Calculated properties

Ag5F8 in C2/m, No. 12 was studied in r2SCAN, where its electrons per atom (filled shells, Ag 4d) equals 9.5, its band centre from the Fermi level (filled shells, Ag 4d) equals -2.29 eV, its electrons per atom (filled shells, F 2p) equals 5.7 and its band centre from the Fermi level (filled shells, F 2p) equals -3.93 eV.
Within r2SCAN, Co2Y3Si3 in Cmcm, No. 63 is found to have an electrons per atom (filled shells, Y 4d) of 2.2, a band centre from the Fermi level (filled shells, Y 4d) of -2.39 eV, an electrons per atom (filled shells, Co 3d) of 7.9, a band centre from the Fermi level (filled shells, Co 3d) of -1.96 eV, an electrons per atom (filled shells, Si 3p) of 3.1 and a band centre from the Fermi level (filled shells, Si 3p) of -2.77 eV.